Simulation summary

compound, symmetry, case, method, remark, formation energy [eV]
YPtSb, "F-43m, cubic", "neutral Vac_Sb, 24-atom cell, from the pure elements", r2SCAN+SOC, -, 3.7
ordered Sc0.6In0.4N, "C2/m, monoclinic", "neutral Vac_In, 30-atom cell, from the pure elements", PW91, doubtful: it includes the strain energy of another functional's geometry, 4.1
BiSbSeTe2, -, "neutral Bi_Se in a sheet, 20-atom cell, from the pure elements", PBE, -, 1.8
Hf4CN2, I-4m2, "neutral N vacancy (site 1 of 2), 35-atom cell, from the pure elements", r2SCAN, doubtful, 3.4
NbWS2Se2, P-6m2, "neutral Nb-on-W antisite, 24-atom cell, from the pure elements", r2SCAN+rVV10, doubtful: it includes the strain energy of another functional's geometry, -1.2
Hf2TiS6, P-3m1, "neutral Ti-on-Hf antisite, 36-atom cell, from the pure elements", LDA, doubtful: it includes the strain energy of another functional's geometry, 0.8
GaSnTe2, "P4/mmm, tetragonal", "neutral Vac_Sn, 32-atom cell, from the pure elements", revTPSS, doubtful: it includes the strain energy of another functional's geometry, 0.7
GeC, "P-6m2, hexagonal", "neutral Ge_i, 36-atom cell, Ge-rich", PBEsol, -, 6.8
Nb2CO, "R-3m, rhombohedral", "neutral N_i, 28-atom cell, from the pure elements", MACE-MPA-0 (machine-learned potential), -, -0.1
AuCu2Sn, "Amm2, orthorhombic", "neutral Vac_Au, 32-atom cell, from the pure elements", PBE, -, 0.2
ordered Sn0.5Ge0.5S1.5Se0.5, "C2/m, monoclinic", "neutral S_Ge, 24-atom cell, from the pure elements", PET-OMAD-S+D3(BJ) (machine-learned potential), -, 1.5
IrCoSi4, R-3m, "neutral Co interstitial, 24-atom cell, from the pure elements", PET-OMat-S (machine-learned potential), -, -0.5